Simulation summary

## subsurface interstitial N under the Mo(100) surface, 1.3 N atoms/nm², most stable site up to 2.15 Å deep
rev-vdW-DF2 results
remark: this method missed its lab check on pure metals; run without spin, though it may be magnetic
absorption energy of N relative to NH3(g) − 3/2 H2(g) (negative = exothermic): 0.38 eV

## Fe transport along the coincidence interface of Cu(111) with β-Si3N4(0001), 9:1 lattice match, 0° rotation, strains of -0.3% and -0.3% in Si3N4
DFT-r2SCAN results
remark: this method missed its lab check; an idealized interface; may depend on the cell's width
iron interstitial or interstitialcy migration barrier in the [-101] direction: 1.89 eV
iron interstitial or interstitialcy migration barrier in the [1-21] direction: 1.89 eV

## Ru_B defect in a freestanding h-BN monolayer
DFT-HSE06 results
remark: depends on the cell's size; a hybrid suits the metal reservoir poorly; a lower bound, as the guest's own compounds aren't counted; not checked against measurements
B-rich formation energy for charge state q = 0, with ruthenium supplied from its hcp metal: 7.29 eV
N-rich formation energy for charge state q = 0, with ruthenium supplied from its hcp metal: 4.62 eV

## an O vacancy with added 2 H near the interface of amorphous Al2O3 on amorphous SiO2, 2.6 Å into the amorphous Al2O3 from interface 1
DFT-HSE06 results
remark: one site in one model; shallow levels aren't counted; the passivant doesn't stay bonded at the defect; includes a wider rearrangement of the stack
stable charge state q at EF = EV (amorphous Al2O3): 4 e
charge state of lowest formation energy at the conduction band minimum of amorphous Al2O3: 0.00 e

## rocksalt magnesium oxide, B substitutional on Mg adjacent to a Ti substitutional on Mg (BMg–TiMg), charge -1, spin 1, about Cs symmetry, nucleus: B with 1 O at 1.35 Å, 1 Ti at 2.17 Å and 2 Mg at 2.51 Å, part of the defect, 2.17 Å from the atom with the most spin
DD-PBE0 on HSE06 geometries results
¹¹B isotropic HFCC: 97.7 MHz
¹¹B anisotropic hyperfine constant b (A∥ = a + 2b): 14.3 MHz
Voronoi spin population of the atom: 0.363 electrons

## reaction CHCCHC* → 2 CHC* on Ni/Si-terminated NiSi(010) (axes b < a < c)
r2SCAN+rVV10//rev-vdW-DF2 results
remark: not checked against measurements; the surface itself rearranges
surface reaction energy ΔE, each adsorbate in its own cell: 0.36 eV

## adsorbed O2 on Ru(0001) with preadsorbed CO at 5.9 per nm², surface cell area 1.02 nm²
optB88-vdW//rev-vdW-DF2 results
remark: the same calculation in rev-vdW-DF2 missed its lab check on clean surfaces; an adsorbed state may be short-lived
binding energy to the surface (negative if bound): -2.28 eV

## hydroxylated monoclinic HfO2(-111), with 2.3 terminal OH and 2.3 bridging OH per nm², surface O atom (bonded to 2 Hf, and to Ga of the adsorbate; 0.7 Å below the adsorbate-free surface's top heavy atom) beside the adsorbed product of the step O-H* + GaEt3 → O-GaEt2* + C2H6, coverage 0.76 per nm²
r2SCAN+rVV10 results
remark: the product may have lower forms
d_min(O–Hf): 2.06 angstrom
max. O-Hf bond distance: 2.08 angstrom
length of the O-Ga bond to the adsorbed species: 1.91 angstrom

## gaseous AgCl(CO), name: carbonylchlorosilver
binary-encounter-Bethe (BEB) theory on G0W0 levels//ωB97X-D3(BJ) results
remark: not checked against measurements
total ionization cross section at an incident electron energy of 70 eV: 11.9 Å²
total ionization cross section at an incident electron energy of 100 eV: 11.8 Å²
total ionization cross section at an incident electron energy of 200 eV: 9.73 Å²
total ionization cross section at an incident electron energy of 500 eV: 5.95 Å²
total ionization cross section at an incident electron energy of 1000 eV: 3.67 Å²

## In-Ga-O in the amorphous phase (In:Ga at. ratio 1:1), Ga atom (neighbours O at 1.84, 1.88 and 1.90 Å; H at 1.54 Å; nearest metal In at 3.02 Å; 1.54 Å from the defect) at an O vacancy with one H 3.7 Å away (charge -1; as H on metal; the missing O was bonded to 1 In and 2 Ga; the metals nearest to the vacant site are In at 1.5 Å, In at 2.0 Å, In at 2.4 Å, In at 3.3 Å and Ga at 3.3 Å)
LAK ΔSCF on r2SCAN geometries results
remark: not checked against measurements; a learned potential made the glass; it may ionize in a larger cell; metals trap two of the electrons, and in HSE06 such forms are almost never as stable as charge +1; without the cell's charged background, about 0.2 eV higher per unit of positive charge
Ga 2p core-level binding energy shift relative to the Ga average in the defect-free film: -0.19 eV

## gaseous Cu(CO)2, name: dicarbonylcopper
binary-encounter-Bethe (BEB) theory on G0W0 levels//ωB97X-D3(BJ) results
remark: not checked against measurements
total ionization cross section at an incident electron energy of 50 eV: 8.94 Å²
total ionization cross section at an incident electron energy of 70 eV: 9.87 Å²
total ionization cross section at an incident electron energy of 100 eV: 10.1 Å²
total ionization cross section at an incident electron energy of 200 eV: 9.00 Å²
total ionization cross section at an incident electron energy of 500 eV: 6.00 Å²
total ionization cross section at an incident electron energy of 1000 eV: 3.87 Å²

## a regular As-As bond with added NH near the interface of Al2O3 on As-terminated GaAs(001), 1.0 Å into the GaAs from interface 1, the upper As-terminated (001) face of GaAs against Al2O3
DFT-HSE06 results
remark: one site in one model; the passivant doesn't stay bonded at the defect
spin-only total magnetic moment of the supercell, charge state -2: 0.00 Bohr magnetons

## (100) LiF surface, ligand transfer F* + SiH2Cl2 → Cl* + SiH2FCl, which hands Cl to a top Li atom (originally bonded to 5 F), 1.18 nm² surface cell
HSE06-D3(BJ)//r2SCAN+rVV10 results
remark: r2SCAN+rVV10 missed its lab check on barriers; a higher saddle may lie on the way; a lower path may exist; the saddle may be that of another motion
activation barrier relative to the adsorbed state: 1.00 eV
ETS relative to the separated reactants: 0.48 eV
reverse activation energy from the adsorbed products: 1.29 eV
overall barrier including desorption (largest rise from any state to a later one): 1.00 eV

## In-Zn-O in the amorphous phase (In:Zn at. ratio 1:1), In atom (bonded to 5 O; 2.95 Å from the defect) at interstitial H (charge +1; as a hydroxyl; nearest metals Zn at 2.3 Å, Zn at 2.3 Å, Zn at 2.6 Å, Zn at 2.9 Å and In at 3.0 Å)
DFT-r2SCAN results
remark: not checked against measurements; a learned potential made the glass; without the cell's charged background, about 0.2 eV higher per unit of positive charge; with the core hole its sign may differ
initial-state contribution to the In 1s binding energy shift from the average over In atoms in the defect-free film: 0.38 eV
initial-state In 1s core-level binding energy shift relative to the same atom in the defect-free structure: 0.09 eV

## O-deficient, Ho-doped monoclinic Hf0.5Zr0.5O2 (P21/c), 12.5% of cation sites holding Ho and 3.12% of O sites empty for charge neutrality, zero stress, one Hf14Zr14Ho4O62 special quasirandom structure (SQS)
DFT (LDA) results
remark: not checked against measurements
shortest lattice parameter of the pseudocubic cell: 5.116 angstrom
intermediate edge length of the pseudocubic cell: 5.169 angstrom
largest pseudocubic lattice parameter: 5.262 angstrom

## amorphous InGaZnO4 slab bearing 6.9 OH per square nanometer of surface, band of the bend of OH bonded to In and Zn (the higher in wavenumber of 2 such; one mode per cell) at the reacting site after the step O-H* + O-SiH2(NEt2)* → (O)2SiH2* + HNEt2 (earlier: SiH2(NEt2)2 binds at O-H and loses NEt2 as HNEt2), cell area 1.2 nm²
r2SCAN+rVV10 results
remark: not checked against measurements; one small patch, and a learned potential made the glass; the product may have lower forms
integrated IR absorption intensity per cell, polarised along the surface normal: 1.0 km/mol